Calculated properties

According to r2SCAN meta-GGA, tetragonal BeP$_2$S$_6$ (No. 122) has a volume of 21.0 Å³/atom.
According to r²SCAN+U, rhombohedral RbBaNiIrO$_6$ (No. 166) has a volume of 13.8 Å³/atom.
According to r2SCAN meta-GGA, cubic Mg$_2$CoPd (No. 225) has a volume of 15.4 Å³/atom.
According to r2SCAN meta-GGA, Ruddlesden-Popper Sr3Mo2O7 (I4/mmm) has a volume of 13.6 Å³/atom.
At the r2SCAN meta-GGA level, Ni11S24 (P2/m) shows a volume of 15.9 Å³/atom.
At the r2SCAN meta-GGA level, cubic CaFe$_8$As$_{25}$ (No. 200) shows a volume of 17.1 Å³/atom.
According to r2SCAN meta-GGA, triclinic Al$_2$TaO$_5$ (No. 1) has a volume of 9.6 Å³/atom.
At the r2SCAN meta-GGA level, orthorhombic YZrMnB$_6$ (No. 55) shows a volume of 9.8 Å³/atom.